Computed values

Ba4Zn3Ga [Pmm2]; r²SCAN+rVV10; B_0 25 GPa
Rb2Hg3Sn2S8 [P2_1/c, monoclinic]; r²SCAN+rVV10; B_0 20 GPa
SrNiIn4 [Cmcm]; r²SCAN; B_0 56 GPa
Ca4Au3Sb [Im-3m, cubic]; r²SCAN+rVV10; B_0 56 GPa
SrY2Si3O10 [P-1]; r²SCAN+rVV10; B_0 88 GPa
AgCu2PS4 [I-42m, tetragonal]; r²SCAN; B_0 78 GPa
HfSeS [P3m1]; r²SCAN+rVV10; B_0 37 GPa
vacancy-ordered double perovskite Rb2SnCl6; r²SCAN; B_0 14 GPa
ordered ScSe0.5S0.5 [P4/mmm, tetragonal]; r²SCAN; B_0 96 GPa
Au3V2O8 [P-1, triclinic]; r²SCAN+U; B_0 57 GPa
Nb3N2 [R-3c, rhombohedral]; r²SCAN+rVV10; B_0 293 GPa
Ge3AsP2 [C2/m, monoclinic]; r²SCAN+rVV10; B_0 34 GPa